Calculated properties

O diffusion in bulk Rh | RPBE+D4 (remark: the same calculation in r2SCAN missed its lab check) | excess energy of O on a substitutional site over the most favorable O configuration there 0.38 eV | ΔE(O_i) relative to the most stable O state there 0.00 eV
oxygen diffusion along the coincidence-site-lattice interface between copper (111) and titanium-terminated TiN(111), 4:3 supercell match, relative rotation 30°, with the strain (-2.4% and -2.4%) applied to TiN | DFT (PBEsol) (remark: the same calculation in r2SCAN missed its lab check; an idealized interface) | excess energy of O on a substitutional site over the most favorable O configuration there 0.48 eV | ΔE(O_i) relative to the most stable O state there 0.00 eV
diffusion of O in bulk bcc Mo | RPBE (remark: the same calculation in r2SCAN missed its lab check) | excess energy of O on a substitutional site over the most favorable O configuration there 0.15 eV | ΔE(O_i) relative to the most stable O state there 0.00 eV
O migration along the hcp Ru (11-22)[1-100] symmetric tilt GB | r2SCAN meta-GGA (remark: this method missed its lab check) | excess energy of O on a substitutional site over the most favorable O configuration there 0.45 eV | ΔE(O_i) relative to the most stable O state there 0.00 eV
O grain-boundary diffusion in fcc Cu along the Σ5 (310)[001] symmetric tilt boundary | DFT (PBEsol) (remark: the same calculation in r2SCAN missed its lab check) | excess energy of O on a substitutional site over the most favorable O configuration there 0.18 eV | ΔE(O_i) relative to the most stable O state there 0.00 eV